Simulation summary

compound & space group & system & method & remark & E_surf [J m⁻²] \\
\hline
Ca2NiSi3 & P6/mmm & (20-21) surface, no spin & DFT-r2SCAN & - & 1.10 \\
orthorhombic inverse perovskite Sr₃SiO(001) slab & - & - & DFT-r2SCAN & - & 0.68 \\
Yb2Pa2O7 & Fd-3m & (331) surface & DFT-r2SCAN & - & 1.00 \\
Al₂MnNiO₆(11-2) slab & P-1 & - & r2SCAN+U & - & 1.63 \\
Cu₇S₄(102) slab & P1 & - & DFT-r2SCAN & - & 0.25 \\
Nb₄CN₃(10-10) slab & P-6m2 & - & DFT-r2SCAN & - & 2.70 \\
LiCu2PSe4 & I-4 & (101) surface & r2SCAN+rVV10 & may be polar & 0.58 \\
Ti₂Si(051) slab & Immm & - & DFT-r2SCAN & - & 2.02 \\
Al₁₃Zn₂Cu₃Mo₆(010) slab & Pmmm & - & DFT-r2SCAN & - & 2.15 \\
OsBeSi & Fdd2 & (113) surface & DFT-r2SCAN & may be polar & 2.56 \\
Al₂NiGeO₆(010) slab & Pna2₁ & - & r2SCAN+U & - & 1.43 \\
Zn₄PSe₂I(110) slab & I-42m & - & DFT-r2SCAN & - & 0.42 \\
SnZr₃O₈(100) slab & P-43m & - & DFT-r2SCAN & - & 1.56 \\
ZnZr4N3 & P63/mmc & (0001) surface & DFT-r2SCAN & - & 1.69 \\
Re3As7 & Im-3m & (111) surface & r2SCAN+rVV10 & - & 1.25 \\
NbAu₂AgTe₄(100) slab & P-42m & - & r2SCAN+rVV10 & - & 0.45 \\